Calculated properties

According to AM05, a C_i^{0} center in cubic nickel digermanide [Fm-3m] (24-atom cell) has a DOS near E_F (about ±0.4 eV) of 0.405 states/eV per atom.
According to DFT-PBEsol, Y4Ni2SiGe3 [Cm] has a V/N of 19.0 Å³ per atom.
At the MACE-MPA-0 (machine-learned potential) level, a Bi_Te^{0} center (site 1 of 3) in rhombohedral BiSn4Te5 [R-3m] (30-atom cell, from the pure elements) shows an E_form of 0.96 eV.
At the MACE-MPA-0 (machine-learned potential) level, a Cd_Ga center (site 3 of 4) in rhombohedral AlGa4P2Sb3 [R3m] (1 in 16) shows an energy of substitution of 0.13 eV.
According to optB86b-vdW, triclinic PtPd8Te6 [P1] (far pair) (remark: doubtful: it includes the strain energy of another functional's geometry) has a defect pairing energy (negative when pairing is favourable) of 0.088 eV.
At the DFT-PBEsol level, a Va_Zr^{0} center in monoclinic ZrBaSiO5 [C2/c] (32-atom cell) shows a net spin magnetic moment per cell of 4 μ_B and a maximum site-projected spin moment of 0.978 μ_B.
At the DFT-PBEsol level, an As_Se center (site 5 of 5) in triclinic Cd4Mg2Se5Te [P1] (1 in 20) shows an energy of substitution of 2.25 eV.
At the hybrid DFT (HSE06) level, the (010) surface of Co3Si [Cmcm] (7.3 Å film) (remark: doubtful) shows an electron work function of 4.27 eV.
According to DFT (LDA), an Al_Zn center (site 1 of 2) in orthorhombic Zn2Cd4MgTe7 [Imm2] (1 in 4) (remark: doubtful: it includes the strain energy of another functional's geometry) has an energy of substitution of 0.92 eV.
At the DFT-PBEsol level, a Fe_Ru center (8-fold site) in rhombohedral Al4CoRhRu2 [R3m] (1 in 8) shows a DOS near E_F (about ±0.4 eV) of 0.579 states/eV per atom, a degree of spin polarisation around E_F of -14.19 % and a maximum site-projected spin moment of 0.941 μ_B.
At the DFT-PBEsol level, a Va_Br^{0} center in cubic potassium hexabromoosmate [Fm-3m] (36-atom cell) (remark: doubtful: the average over energy may be far from the value at the Fermi level itself, and can even change the other way) shows a DOS near E_F (about ±0.4 eV) of 0.505 states/eV per atom.
At the DFT (r2SCAN) level, orthorhombic ZnHgCd2Te4 [Pmm2] shows a lattice parameter along the a axis of 4.550 angstrom, a cell parameter along the b axis of 9.115 angstrom and a unit-cell edge length c of 6.464 angstrom.